Calculations on Sr4Pd3AuZn4 (Pm) with r²SCAN yield a cell volume per atom of 22.6 Å^3/atom.